{"compound": "CaMgGe2O6", "space_group": "C2/c", "method": "r2SCAN meta-GGA", "bulk modulus K [GPa]": 106}
{"compound": "V₃Mn₂C₂", "space_group": "I4/mmm", "system": "double counting: fixed, bands: pbesol, kelvin: 600", "method": "PBEsol+DMFT at 600 K with a fixed double counting", "relative DMFT spectral weight of the magnetic ions at the poorer gap edge (taken as 0 for no gap or a gap set by a wide band) [%]": 0.00}
{"compound": "ordered Fe₃Ge₀.₅Si₀.₅", "space_group": "P4/mmm", "method": "r2SCAN meta-GGA", "mass per unit volume [g/cm³]": 7.77, "formation energy with respect to competing phases [meV/atom]": 40, "atomization energy per atom [eV atom⁻¹]": 4.67, "electronic DOS g(EF) [per eV per atom]": 0.72}
{"compound": "TiSi2N4", "space_group": "I-42d", "method": "HSE06 hybrid DFT", "theoretical VBM–CBM gap [eV]": 3.29}
{"compound": "CuSe2", "space_group": "P1", "method": "r2SCAN+rVV10", "modulus of elasticity in shear [GPa]": 19, "modulus of elasticity [GPa]": 50}
{"compound": "Ag₂CuSbO₄", "space_group": "P2/c", "method": "r2SCAN+rVV10", "formation enthalpy [eV atom⁻¹]": -0.82}
{"compound": "Lu₂Cr₇N₉", "space_group": "C2/m", "method": "HSE06 hybrid DFT", "theoretical minimum vertical gap between the valence and conduction bands [eV]": 2.08, "mass per unit volume [g/cm³]": 7.88, "formation energy with respect to competing phases [meV/atom]": 64}
{"compound": "TiMn₂GeC", "space_group": "Cmcm", "method": "r2SCAN meta-GGA", "magnetic moment per atom [Bohr magnetons per atom]": 1.08}
{"compound": "In₂SnO₅", "space_group": "P1̄", "system": "spin-restricted", "method": "r2SCAN+rVV10", "formation enthalpy [eV atom⁻¹]": -1.85}
{"compound": "SrLa2CoO6", "space_group": "P-1", "method": "r2SCAN+U", "volume per atom [Å³/atom]": 14.8}
{"compound": "LiZn₃Sc₂S₆", "space_group": "P3m1", "method": "r2SCAN+rVV10", "modulus of elasticity in shear [GPa]": 37, "modulus of elasticity [GPa]": 95}
{"compound": "Li₂Mn₂GaTe₅", "space_group": "P2₁", "method": "r2SCAN meta-GGA", "formation enthalpy [eV atom⁻¹]": -0.65}
{"compound": "Ti₂TaS₅", "space_group": "C2/m", "method": "r2SCAN+rVV10", "volume per atom [Å³/atom]": 18.1}
{"compound": "Ti2Co2NiCuIn2", "space_group": "P-4m2", "method": "DFT (PBEsol)", "mass per unit volume [g/cm³]": 8.48, "formation energy with respect to competing phases [meV/atom]": 22, "electronic DOS g(EF) [per eV per atom]": 0.69}
{"compound": "Ca₂Cu₅N₃", "space_group": "Pmm2", "method": "r2SCAN meta-GGA", "max. atomic moment [μB]": 0.25, "saturation magnetization [T]": 0.01, "spin polarization ratio at the Fermi energy (absolute value) [%]": 3}
{"compound": "Au5O(BO3)", "space_group": "C2/c", "method": "r2SCAN meta-GGA", "magnetic moment per atom [Bohr magnetons per atom]": 0.00}
{"compound": "MnPoO₃", "space_group": "Pnma", "system": "transition: Néel", "method": "HSE06 fit to orders, Monte Carlo", "Néel temperature from HSE06 energy mapping [K]": 79}
{"compound": "Fe₇Si", "space_group": "Pm3̄", "method": "r2SCAN meta-GGA", "formation enthalpy [eV atom⁻¹]": -0.05}
{"compound": "MgFeRu", "space_group": "Imma", "method": "r2SCAN meta-GGA", "magnetic moment per atom [Bohr magnetons per atom]": 0.00}
{"compound": "Mg₅CBi₂", "space_group": "C2/m", "method": "r2SCAN+rVV10", "formation enthalpy [eV atom⁻¹]": -0.11}
{"compound": "La2Ru3Ge", "space_group": "R-3m", "system": "(01-15) surface", "method": "DFT (PBEsol)", "surface energy γ [J/m^2]": 1.49}
{"compound": "Co₂MnSiO₆", "space_group": "P2/c", "method": "r2SCAN+U", "max. atomic moment [μB]": 4.10, "saturation magnetization [T]": 0.49, "magnetic energy difference ΔE = E_other − EFM (lowest-energy other order) [meV per magnetic atom]": -6}
{"compound": "Li₂NiP₄O₁₂", "space_group": "P1̄", "method": "HSE06 hybrid DFT", "theoretical minimum vertical gap between the valence and conduction bands [eV]": 6.01, "mass per unit volume [g/cm³]": 2.56, "formation energy with respect to competing phases [meV/atom]": -4}
{"compound": "Hg₂Te", "space_group": "Cmcm", "system": "compare: mixture", "method": "BEEF-vdW", "remark": "relaxed again to a b axis 22% longer than its try's", "BEEF-vdW formation energy [eV atom⁻¹]": 0.099, "standard deviation σ_BEEF of the formation energy E_f [eV atom⁻¹]": 0.127, "spread of ΔE = E − E(competing-phase mixture) [meV/atom]": 57, "ensemble probability of stability against decomposition into its competing phases [%]": 2}
{"compound": "NbV₅Au₂", "space_group": "P4̄m2", "method": "r2SCAN meta-GGA", "mass per unit volume [g/cm³]": 10.10, "formation energy with respect to competing phases [meV/atom]": 11, "atomization energy per atom [eV atom⁻¹]": 4.70, "electronic DOS g(EF) [per eV per atom]": 0.94}
{"compound": "TiTaO₃", "space_group": "P1", "method": "r2SCAN+U", "mass per unit volume [g/cm³]": 7.83, "formation energy with respect to competing phases [meV/atom]": 61, "electronic DOS g(EF) [per eV per atom]": 0.14}
{"compound": "Nd₃Tb₃CrBiTe", "space_group": "P6̄", "system": "spin-restricted", "method": "r2SCAN meta-GGA", "volume per atom [Å³/atom]": 29.4}
{"compound": "ordered PtSe₀.₅S₀.₅", "space_group": "P4̄m2", "method": "HSE06 hybrid DFT", "theoretical VBM–CBM gap [eV]": 1.43}
{"compound": "Ti₃W₅Ru₂", "space_group": "P4/mmm", "method": "the RPA on formation and cohesion (on r2SCAN's orbitals)", "cohesive energy in the random-phase approximation [eV atom⁻¹]": 7.22}
{"compound": "In₂NbO₃", "space_group": "P3̄", "method": "r2SCAN meta-GGA", "volume per atom [Å³/atom]": 17.5}
{"compound": "CoGeMo₂Se₆", "space_group": "Pm", "method": "r2SCAN+rVV10", "formation enthalpy [eV atom⁻¹]": -0.53}
{"compound": "RuRhInSb₄", "space_group": "P2₁/c", "method": "r2SCAN+rVV10", "formation enthalpy [eV atom⁻¹]": -0.28}